According to r²SCAN on HSE06 geometries, the complex formed by Si on the Hf site and Si on the Hf site (Si_Hf–Si_Hf) in tetragonal HfSiO₄ (I4₁/amd, No. 141) (charge +3, spin 3/2, about C1 symmetry, nucleus: Si with 4 O at 1.60 to 1.67 Å, part of the defect, 4.03 Å from the atom with the most spin) (remark: the isotropic part lacks core polarization) has a ²⁹Si a_iso of 0.15 MHz and an axial spin-dipolar term b of the ²⁹Si A-tensor (A∥ = a_iso + 2b) of -0.16 MHz.
According to HSE06 hybrid DFT, Mn on Si's site in zinc-blende SiGe (F-43m) (an ordered alloy, charge -1, spin 2, about Cs symmetry, nucleus: Si with 4 Ge at 2.37 to 2.41 Å, 3.95 Å from the atom with the most spin, mean of 2 alike) (remark: may be spin-contaminated; the isotropic part lacks core polarization) has a ²⁹Si a_iso of -4.98 MHz and an axial spin-dipolar term b of the ²⁹Si A-tensor (A∥ = a_iso + 2b) of -0.39 MHz.
At the r²SCAN on HSE06 geometries level, the complex formed by a Cl dopant on a C site and a Ti dopant on a Si site (Cl_C–Ti_Si) in 4H-SiC (P6₃mc, No. 186) (4H polytype, charge +1, spin 1, on the quasi-cubic site of C and the quasi-cubic site of Si, about Cs symmetry, nucleus: Si with 4 C at 1.88 to 1.90 Å, 5.68 Å from the atom with the most spin) (remark: the ground state is unsure; the isotropic part lacks core polarization) shows a ²⁹Si a_iso of -42.9 MHz and an axial spin-dipolar term b of the ²⁹Si A-tensor (A∥ = a_iso + 2b) of -1.02 MHz.
At the r²SCAN on HSE06 geometries level, C on N's site next to Si on N's site in beta-Si3N4 (P63/m) (charge -1, spin 1/2, on the N site with 3 Si at a mean 1.73 Å and the N site with 3 Si at a mean 1.73 Å, about C1 symmetry, nucleus: Si with 3 N at 1.73 to 1.76 Å and 1 Si at 2.11 Å, with the most spin) (remark: this charge is never the stable one; the isotropic part lacks core polarization) shows a ²⁹Si a_iso of -100 MHz and an axial spin-dipolar term b of the ²⁹Si A-tensor (A∥ = a_iso + 2b) of -12.7 MHz.
At the DD-PBE0 on HSE06 geometries level, the complex formed by a Li dopant on a Ga site and a Si dopant on a Ga site (Li_Ga–Si_Ga) in GaN (charge 0, spin 1/2, about Cs symmetry, nucleus: Si with 4 N at 1.73 to 1.79 Å, part of the defect, 5.13 Å from the atom with the most spin) (remark: the isotropic part lacks core polarization) shows a ²⁹Si a_iso of -0.21 MHz and an axial spin-dipolar term b of the ²⁹Si A-tensor (A∥ = a_iso + 2b) of -0.15 MHz.
At the HSE06 hybrid DFT level, the complex formed by a single vacancy and a Li interstitial defect (V_Si–Liᵢ) in Si (charge +1, spin 1, about C3v symmetry, nucleus: Si with 3 Si at 2.35 to 2.36 Å, 3.93 Å from the atom with the most spin) (remark: rough, as it's sensitive to the k-mesh; the isotropic part lacks core polarization) shows a ²⁹Si a_iso of 19.8 MHz and an axial spin-dipolar term b of the ²⁹Si A-tensor (A∥ = a_iso + 2b) of 10.2 MHz.
According to PBEsol on HSE06 geometries, a K interstitial defect (Kᵢ) in α-quartz SiO₂ (P3₂21, No. 154) (charge 0, spin 1/2, about C1 symmetry, nucleus: Si with 4 O at 1.68 to 1.75 Å, with the most spin) (remark: this charge is never the stable one; the isotropic part lacks core polarization) has a ²⁹Si a_iso of -1083 MHz and an axial spin-dipolar term b of the ²⁹Si A-tensor (A∥ = a_iso + 2b) of -37.8 MHz.
According to DD-PBE0 on HSE06 geometries, the complex formed by a N dopant on an O site and a Si dopant on a Zr site (N_O–Si_Zr) in baddeleyite (ZrO₂) (charge 0, spin 1/2, on the O site with 4 Zr at a mean 2.21 Å, about C1 symmetry, nucleus: Si with 3 O at 1.65 to 1.70 Å and 1 N at 1.77 Å, part of the defect, 1.77 Å from the atom with the most spin) (remark: this charge is never the stable one; the isotropic part lacks core polarization) has a ²⁹Si a_iso of 37.8 MHz and an axial spin-dipolar term b of the ²⁹Si A-tensor (A∥ = a_iso + 2b) of 0.96 MHz.